Calculated properties

Q: What does r2SCAN on r2SCAN+rVV10 geometries give for a Cl atom (bonded to N of the surface) of reacted Cl2 (split into Cl (on Hf) and Cl (on N)) on aminated (001) surface of monoclinic HfO2 with 3.8 bridging NH2 and 3.8 bridging OH groups per nm² (coverage 0.95 per nm²) (remark: the surface is metastable, as it has a lower form; other products may be lower; less sure, as electrons probably drifted into a level that the hole pulls down)?
A: The atoms-in-molecules (AIM) charge on Cl with the core vacancy present and its charge counted is 0.43 e and the gain in QTAIM electron population of the adsorbate due to the core hole (exaggerates the charge transfer) is 0.52.